{"compound": "monoclinic Sn2AgCuSc2S6", "space_group": "Cm", "method": "hybrid DFT (HSE06)", "mean Cu–neighbor distance (4 nearest neighbors) [Å]": 2.361, "mean Ag–neighbor distance (4 nearest neighbors) [Å]": 2.707}
{"compound": "tetragonal ScYGe", "space_group": "P4/nmm", "method": "HISS+SOC", "computed bandgap energy [eV]": 0.0}
{"compound": "tetragonal PbMg2Se4", "space_group": "I-42m", "method": "DFT-PBEsol", "hole effective mass mh* harmonically averaged over directions [m_0]": 0.341, "Hill shear modulus [GPa]": 10.56, "Young's modulus E in the Hill approximation [GPa]": 27.14, "second-order elastic constant C11 [GPa]": 25.47, "second-order elastic constant C12 [GPa]": 13.75}
{"compound": "tetragonal Al2Co3V", "space_group": "P4/mmm", "method": "PBEsol+SOC", "net magnetization [Bohr magnetons per atom]": 0.4}
{"compound": "rhombohedral PbVO2", "space_group": "R-3m", "system": "+2% uniaxial strain along [11-20]", "method": "DFT-PBEsol", "lattice constant c [Å]": 20.67, "ρ [g/cm³]": 8.451, "mean NN distance [Å]": 2.128, "minimum first-shell distance around Pb [Å]": 2.488, "distance from lead to the furthest atom in its first coordination sphere [Å]": 2.488, "average transverse strain [%]": -0.924}
{"compound": "K2RbIrH6", "space_group": "Fm-3m", "method": "r²SCAN+D3(BJ)-ATM", "ΔHf [eV/atom]": -0.5}
{"compound": "orthorhombic Sn3Fe3Ru3TiHf2", "space_group": "Imm2", "method": "SCAN+rVV10", "remark": "doubtful: it includes the strain energy of another functional's geometry", "ΔHf [eV/atom]": -0.5}
{"compound": "tetragonal ordered Hf3Mo0.5W0.5Co2", "space_group": "I4/mmm", "system": "on the lattice of Al6MoWCo4", "method": "hybrid DFT (HSE06)", "computed bandgap energy [eV]": 0.0}